LC-ωPBE-D3(BJ)/SMD//B3LYP-D4 predicts that the aqueous cleavage of the Si-O bond of Si(OSi(OH)3)(OH)2-OSi(OH)3 (a cluster model of SiO2) by OH⁻ (3 further explicit waters, etchant at 1 mol/L, associative path) (remark: this method missed its lab check; the change with temperature is unreliable) has a log10 of the Eyring rate per bond in s⁻¹ (80 °C, 1 mol/L of etchant) of 4.3.
LC-ωPBE-D3(BJ)/SMD//B3LYP-D4 predicts that the aqueous cleavage of the Si-P bond of SiH2(OH)-PH2 (a cluster model of phosphorus-doped silicon) by OH⁻ (3 further explicit waters, etchant at 1 mol/L, associative path) (remark: this method missed its lab check; the change with temperature is unreliable) has a log10 of the Eyring rate per bond in s⁻¹ (80 °C, 1 mol/L of etchant) of 3.9.
ωB97M-V/C-PCM//B3LYP-D4 predicts that Si(OSiH3)F2–OSiH3 + H3O⁺(aq) (Si–O acid hydrolysis, SiO2 cluster model) (3 further explicit waters, etchant at 1 mol/L, associative path) (remark: this method missed its lab check; the change with temperature is unreliable; probably too high, as the hydronium must stay beside the bond) has a log10 of the Eyring rate per bond in s⁻¹ (80 °C, 1 mol/L of etchant) of -2.3 and a log10 of the Eyring rate per bond in s⁻¹ (160 °C, 1 mol/L of etchant) of -1.6.
ωB97M-V/C-PCM//B3LYP-D4 predicts that the aqueous cleavage of the Si-O bond of Si(OPO(OH)2)(OSiH3)2-OSiH3 (a cluster model of SiO2) by acid hydrolysis with H3O⁺ (3 further explicit waters, etchant at 1 mol/L, associative path) (remark: this method missed its lab check; the change with temperature is unreliable; probably too high, as the hydronium must stay beside the bond) has a log10 of the Eyring rate per bond in s⁻¹ (80 °C, 1 mol/L of etchant) of 0.8 and a log10 of the Eyring rate per bond in s⁻¹ (160 °C, 1 mol/L of etchant) of 0.8.
PBE0-D3(BJ)/SMD//B3LYP-D4 gives the aqueous cleavage of the In-O bond of In(OH)F(H2O)-OIn(OH)2(H2O) (a cluster model of In2O3) by H2O2 (keeping its O-O bond) (3 further explicit waters, etchant at 1 mol/L, a path on which the metal first binds the new group) (remark: this method missed its lab check; the change with temperature is unreliable; the metal has fewer neighbors than in many solids, so may react far more easily than its film; the metal may hold too few waters; ωB97M-V's barriers on metals are below measured ones; forms with a further bridge, which can be much lower, were left out) a log10 of the Eyring rate per bond in s⁻¹ (80 °C, 1 mol/L of etchant) of 6.2.
ωB97M-V/C-PCM//B3LYP-D4 predicts that Ge–H oxidation in GeH(SiH3)2–H (SiGe cluster model) by H2O2(aq) (3 further explicit waters, etchant at 1 mol/L, one-step oxidation) (remark: this method missed its lab check; the change with temperature is unreliable; B3LYP-D4 and ωB97M-V disagree, so the saddle may be misplaced; probably too high, as this functional overestimates saddles with a long O-O bond; ωB97M-V's barriers for Ge and SiGe are far above those from measured etch rates) has a log10 of the Eyring rate per bond in s⁻¹ (80 °C, 1 mol/L of etchant) of -13.6.
PBE0-D3(BJ)/SMD//B3LYP-D4 gives bond-breaking attack by aqueous H2O2, whose O–O bond stays intact, on the Zr–O bond of the Zr-silicate model cluster Zr(OH)3–OSi(OH)3 (3 further explicit waters, etchant at 1 mol/L, a path on which the metal first binds the new group) (remark: this method missed its lab check; the change with temperature is unreliable; the metal has fewer neighbors than in many solids, so may react far more easily than its film; the metal may hold too few waters; ωB97M-V's barriers on metals are below measured ones; forms with a further bridge, which can be much lower, were left out) a log10 of the Eyring rate per bond in s⁻¹ (80 °C, 1 mol/L of etchant) of 7.1.
LC-ωPBE-D3(BJ)/SMD//B3LYP-D4 predicts that the acid hydrolysis of the Si–C bond in Si(OH)3-CH(SiH3)2 (a cluster model of SiC or SiCO) by H3O⁺ in aqueous solution (3 further explicit waters, etchant at 1 mol/L, dissociative path) (remark: this method missed its lab check; the change with temperature is unreliable; probably too high, as the hydronium must stay beside the bond) has a log10 of the Eyring rate per bond in s⁻¹ (80 °C, 1 mol/L of etchant) of -15.4 and a log10 of the Eyring rate per bond in s⁻¹ (160 °C, 1 mol/L of etchant) of -12.2.